Simulation summary

thortveitite-type Sc2Ge2O7, 12 GPa / r2SCAN50 / onset of strong absorption (10 per μm): 10.41 eV / reflectance at 589 nm: 6.285 % / refractive index at 589 nm: 1.669 / extinction coefficient at 589 nm: 0.000 / refractive index at 193 nm: 1.775 / extinction coefficient at 193 nm: 0.000 [observed: Sc2Ge2O7 (C2/m) at ambient pressure: refractive index 1.847]
downeyite (SeO2), -3.6% strain along the [100] axis, no transverse cell relaxation / GW (G0W0 from r2SCAN) / onset of strong absorption (10 per μm): 5.693 eV / reflectance at 589 nm: 11.34 % / refractive index at 589 nm: 2.015 / extinction coefficient at 589 nm: 0.000 / refractive index at 193 nm: 2.909 / extinction coefficient at 193 nm: 0.823 [observed: unstrained SeO2 (P42/mbc): refractive index 1.76 (at 589 nm)]
Sc2In2As3F3 (No. 5) / DFT (r2SCAN) / onset of strong absorption (10 per μm): 1.578 eV / reflectance at 589 nm: 37.08 % / refractive index at 589 nm: 3.542 / extinction coefficient at 589 nm: 1.375 / refractive index at 193 nm: 1.352 / extinction coefficient at 193 nm: 1.419
MgPb3S3Se (No. 160), ε_biax = +4.5% in the (0001) plane, all other strains zero / DFT (r2SCAN) / onset of strong absorption (10 per μm): 2.331 eV / reflectance at 589 nm: 38.20 % / refractive index at 589 nm: 4.219 / extinction coefficient at 589 nm: 0.260 / refractive index at 193 nm: 1.050 / extinction coefficient at 193 nm: 1.426
CsMg3ZnPAs2 (No. 25), (010)-plane biaxial strain: -1.5% / DFT (r2SCAN) / onset of strong absorption (10 per μm): 2.752 eV / reflectance at 589 nm: 27.33 % / refractive index at 589 nm: 3.184 / extinction coefficient at 589 nm: 0.139 / refractive index at 193 nm: 1.202 / extinction coefficient at 193 nm: 2.127
ordered Al2Te0.5Se2.5 (No. 5) / evGW0@PBEsol / onset of strong absorption (10 per μm): 3.197 eV / reflectance at 589 nm: 29.46 % / refractive index at 589 nm: 3.372 / extinction coefficient at 589 nm: 0.092 / refractive index at 193 nm: 2.603 / extinction coefficient at 193 nm: 2.781
Sc2Al3InN6 (No. 1) / DFT (PBEsol) / onset of strong absorption (10 per μm): 3.472 eV / reflectance at 589 nm: 20.75 % / refractive index at 589 nm: 2.673 / extinction coefficient at 589 nm: 0.000 / refractive index at 193 nm: 1.873 / extinction coefficient at 193 nm: 1.806
Ca2Si3O8 (C2/m) / DFT (PBEsol) / onset of strong absorption (10 per μm): 6.202 eV / reflectance at 589 nm: 9.133 % / refractive index at 589 nm: 1.866 / extinction coefficient at 589 nm: 0.000 / refractive index at 193 nm: 2.213 / extinction coefficient at 193 nm: 0.179